| crystal | symmetry | case | theory | remark | result |
|---|---|---|---|---|---|
| Mg4IrNiIn2 | P-6m2 | - | DFT (PBEsol) | - | formation energy -0.23 eV atom⁻¹ |
| CsCl-type TiRu | - | - | HSE06 hybrid DFT | - | DOS near E_F (about ±0.4 eV) 0.160 states/eV per atom |
| YInSe3 | R3c | neutral Y vacancy, 30-atom cell | DD-r2SCANH | - | calculated widest DOS gap near the Fermi level E_F 1.105 eV; calculated electronic gap between occupied and empty levels 1.105 eV; M_tot per cell 1 μ_B; highest spin moment of any atom 0.309 μ_B |
| Au8Zn2Sn | C2/m | - | vdW-DF2 | - | calculated E_gap 0.00 eV |
| ordered RbAlSe0.5S1.5 | P1 | - | TASK | - | optical absorption threshold at 10 per micron 6.368 eV; reflectance R at λ = 589 nm 7.939 %; refractive index at 589 nm 1.785; extinction coefficient k at 589 nm 0.000; refractive index at 193 nm 2.421; extinction coefficient k at 193 nm 0.166 |
| H2CuSe2O6 | P21/c | point defect Li_Cu, site fraction 1/4 | HSE06 hybrid DFT | not the ground state; doubtful | calculated widest DOS gap near the Fermi level E_F 2.644 eV |
| ordered CdSe0.25S0.75 | Amm2 | - | PET-OMAD-S (machine-learned potential) | - | K_0 58 GPa |
| Ba2HfO4 | I4/mmm | (001) slab, slab thickness = 20.0 Å | DFT-LDA | doubtful: it includes the strain energy of another functional's geometry | surface energy per unit area 0.79 J/m2 |
| In2AlAs2Sb | I-4m2 | (100) slab, slab thickness = 10.8 Å | SCAN+rVV10 | - | ionisation energy 4.80 eV |
| CaLaPt4Sn2 | P-6m2 | point defect Ca_La⁰, 32 atoms per supercell, pure elements as reference | MACE-MPA-0 (machine-learned potential) | - | formation energy E_f 0.76 eV |
| TaGeSb | - | film with its surfaces parallel to the (100) planes, thickness: approx. 7 Å, indexing: ordered cell, substitution: V for outermost Ta | HSE06 hybrid DFT | - | electron work function 4.36 eV |
| ordered W0.75Mo0.25S1.75Se0.25 | Pm | - | GFN1-xTB (tight binding) | doubtful: it relaxed to a cell whose proportions differ from the given one's by over 8% | calculated widest DOS gap near the Fermi level E_F 1.265 eV; calculated electronic gap between occupied and empty levels 1.265 eV |